[r²SCAN ΔSCF on r²SCAN+rVV10 geometries] HfO2(001) (monoclinic, clean surface), Mo atom (bonded to 6 F, and to O of the surface) of intact adsorbed MoF6, surface coverage 0.95 nm⁻² (remark: not checked against measurements; the surface is metastable, as it has a lower form; partly dissociated, with a bond stretched by over 18%; at best metastable, as a reacted form is lower; a bond of the surface opens; less sure, as electrons probably drifted into a level that the hole pulls down; less sure for a transition metal in a compound): Mo 3d5/2 binding energy shift relative to Mo bonded to 6 F in gas-phase MoF6 = -3.43 eV, Mo 3d5/2 core-level shift minus its initial-state part, relative to Mo bonded to 6 F in gas-phase MoF6 = -2.47 eV